Simulation summary

According to PBE, the (110) surface of Co2GaAl [P4/mmm] (6.1 Å film) has a surface energy σ of 1.81 J/m^2. At the PET-OMat-S (machine-learned potential) level, the (010) surface of TiMoAl6 [C2/m] (9.5 Å film) shows a surface energy σ of 1.73 J/m^2. At the PBE level, the rock-salt CsCl(001) surface [Fm-3m, no. 225] (3.5 Å slab) shows a surface energy σ of 0.10 J/m^2. According to PBE, the NiCoB2(110) surface [Amm2, no. 38] (6.2 Å slab) (remark: doubtful: it includes the strain energy of another functional's geometry) has a surface energy σ of 1.78 J/m^2. At the PBEsol level, the MoGeSi(110) surface [I4mm, no. 107] (9.2 Å slab) shows a surface energy σ of 2.17 J/m^2. At the PBEsol level, the (111) surface of L12 Ni3Fe [Pm-3m] (8.1 Å film) shows a surface energy σ of 2.39 J/m^2. At the PW91 level, the CsCl-type RuSc(110) surface (4.5 Å slab) (remark: doubtful: it includes the strain energy of another functional's geometry) shows a surface energy σ of 1.82 J/m^2. According to PET-OMat-S (machine-learned potential), the ordered KCl0.6Br0.4(100) surface [Immm, no. 71] (9.0 Å slab) has a surface energy σ of 0.23 J/m^2.